Task: estimate the r²SCAN result for S at the asymmetric 52.2° grain boundary (3 -4 0)/(2 -11 10) (Σ75) in bcc Mo (lowest arrangement found, 2.69 solute atoms per nm²) (remark: not checked against measurements).
Answer: segregation energy from its most stable site in bulk Mo, mean per solute atom (negative if bound) -2.98 eV